Calculated properties

Ti(N(CH3)2)2(NH3)Cl adsorbed on N/Ti-terminated TiN(100) by rev-vdW-DF2 -> shortest bond from adsorbate Ti to surface N 1.97 Å, shortest bond from adsorbate Ti to surface Ti 2.91 Å, shortest bond from adsorbate N to surface Ti 2.22 Å, shortest bond from adsorbate Cl to surface Ti 2.60 Å, longest Ti-N bond length within the adsorbate 2.31 Å, longest C-N bond length within the adsorbate 1.47 Å